| Crystal | Space group | System | Theory | Remark | Effective diffusion activation energy, La vacancy mechanism, c direction, 300 °C, including vacancy formation and migration [eV] | Effective E$_{a}$ of diffusion by the divacancy mechanism at 300 °C, c direction, sum of formation and migration energies [eV] | E$_{a}$,eff for La_i-mediated diffusion along [001] at 300 °C (formation + migration) [eV] | E$_{a}$,eff for Si_i-mediated diffusion along [001] at 300 °C (formation + migration) [eV] |
|---|---|---|---|---|---|---|---|---|
| lanthanum disilicide | No. 141 | 0.2 at.% Si-rich | r²SCAN + dilute-defect thermodynamics | this method missed its lab check on diffusion in compounds; a lower path may exist | 3.32 | 2.97 | 9.17 | 2.92 |